First-principles data

rhombohedral magnesium gallium telluride MgGa$_2$Te$_4$ [R$\bar{3}$m, no. 166] by rVV10 → bulk modulus B$_0$ 29 GPa
orthorhombic AlIn$_4$P$_4$Sb(100) slab [Imm2, no. 44], 8.4 Å thick film by HSE → computed minimum direct band gap 1.348 eV
monoclinic lanthanum zirconium chromium nitride LaZr$_2$CrN$_4$ [P2$_1$/m, no. 11], O$_\text{N}$ center (next to 1 Cr), sublattice concentration 1/16 by r²SCAN → substitution energy -1.90 eV
SrRu2BGe2 [P4/mmm], neutral Sr vacancy, 24-atom cell by r²SCAN → mean density of states in a window of roughly ±0.4 eV centred on E$_F$ 0.209 states/eV per atom
tetragonal ordered Sn$_{0.5}$Ge$_{0.5}$ [P$\bar{4}$m2, no. 115], Sb$_\text{Sn}$ center (site 1 of 2), sublattice concentration 1/16 by LAK (remark: doubtful: it includes the strain energy of another functional's geometry) → substitution energy 0.17 eV
CaFAt, Na substituting for Ca in a sheet, 1 in 8 by HISS → computed largest E$_g$ near the Fermi energy 4.194 eV, computed E$_{gap}$ (HOMO-LUMO) 0.000 eV
tetragonal intermetallic FePtCu$_2$(100) slab [I$\bar{4}$m2, no. 119], 7.4 Å thick film by HSE → mean density of states in a window of roughly ±0.2 eV centred on E$_F$ 0.259 states/eV per atom, electron spin polarization in an energy window around E$_F$ -8.53 %, largest atomic spin magnetic moment 3.530 μ_B
TiNi2 [P63/mmc], (10-10) surface, 12.2 Å film by LDA → mean density of states in a window of roughly ±0.2 eV centred on E$_F$ 1.391 states/eV per atom
orthorhombic yttrium molybdenum nitride YMoN$_3$(010) slab [Pmc2$_1$, no. 26], 11.8 Å thick film by HSE12s → computed minimum direct band gap 2.410 eV
orthorhombic scandium zinc nitride Sc$_2$ZnN(110) slab [Cmcm, no. 63], 9.3 Å thick film by GGA-PBEsol → mean density of states in a window of roughly ±0.2 eV centred on E$_F$ 0.656 states/eV per atom
rhombohedral sodium thallium bismuth iodide Na$_2$TlBiI$_6$ [R3, no. 146], neutral Vac$_\text{I}$ center (site 1 of 2), 30-site supercell, all Δμ = 0 relative to the elemental phases by LDA (remark: doubtful: it includes the strain energy of another functional's geometry) → ΔE$_f$ 2.51 eV
monoclinic intermetallic BaPt$_2$InSn(010) slab [P2$_1$/m, no. 11], 4.7 Å thick film by WC → mean density of states in a window of roughly ±0.2 eV centred on E$_F$ 0.492 states/eV per atom
Y5PdCu4 [P4/mmm] by SOGGA → mean density of states in a window of roughly ±0.2 eV centred on E$_F$ 0.655 states/eV per atom
trigonal intermetallic Ba$_6$Pt$_2$Au [P$\bar{3}$1m, no. 162] by SG4 → mean density of states in a window of roughly ±0.4 eV centred on E$_F$ 0.671 states/eV per atom
Ti12CuNi3 [I4/mmm] by PET-OMat-S (machine-learned potential) → polycrystalline shear wave velocity 2.911 km s⁻¹, Debye characteristic temperature from elastic data 390.7 K
orthorhombic intermetallic CsK$_2$Au$_2$(100) slab [Cmc2$_1$, no. 36], 7.7 Å thick film by r²SCAN → computed bandgap 0.00 eV
orthorhombic strontium silicide SrSi$_6$ [Cmcm, no. 63], Al$_\text{Si}$ center (site 2 of 3), sublattice concentration 1/36 by WC (remark: doubtful: it includes the strain energy of another functional's geometry) → substitution energy -0.04 eV
ferroelectric NbLiO$_3$ [R3c, no. 161], H$_\text{O}$ center, sublattice concentration 1/24 by r²SCAN (remark: doubtful) → net spin magnetic moment per cell 0.333 μ_B, largest atomic spin magnetic moment 0.090 μ_B
trigonal ordered Zr$_{0.5}$Ti$_{0.5}$N [P3m1, no. 156], C$_\text{N}$ center (site 2 of 6), C doping level: 5.56% by r²SCAN → mean density of states in a window of roughly ±0.4 eV centred on E$_F$ 0.350 states/eV per atom
orthorhombic SbPS$_4$ [C222$_1$, no. 20], Bi$_\text{Sb}$ center, sublattice concentration 1/8 by HISS+SOC → computed largest E$_g$ near the Fermi energy 2.611 eV, computed E$_{gap}$ (HOMO-LUMO) 2.611 eV
hexagonal tantalum molybdenum nitride TaMoN$_2$ [P$\bar{6}$m2, no. 187] by HSE → mean density of states in a window of roughly ±0.2 eV centred on E$_F$ 0.297 states/eV per atom
monoclinic barium lanthanum niobium oxide Ba$_2$LaNbO$_6$ [C2/m, no. 12], Bi$_\text{Nb}$ center, sublattice concentration 1/4 by r²SCAN → substitution energy 7.02 eV
tetragonal CoMg$_2$H$_5$, neutral Vac$_\text{H}$ center (site 2 of 2), 32-site supercell, all Δμ = 0 relative to the elemental phases by PET-OMat-S (machine-learned potential) → ΔE$_f$ 0.89 eV
CaTiF6 [Fm-3m], Cl substituting for F, 1 in 24 by GGA-PBEsol → substitution energy 2.79 eV